Computed values

compound	space group	system	theory	remark	¹⁷⁷Hf isotropic hyperfine parameter a_iso [MHz]	axial part (A∥ − A_iso)/2 of the ¹⁷⁷Hf hyperfine tensor [MHz]
HfO2	Pca2_1	Zr_Hf–Si_Hf complex, charge +1, spin 1/2, about C1 symmetry, nucleus: Hf with 7 O at 2.01 to 2.48 Å, 2.48 Å from the atom with the most spin	DFT-HSE06	the electron may be partly the host's own; the isotropic part lacks core polarization	-4.03	0.12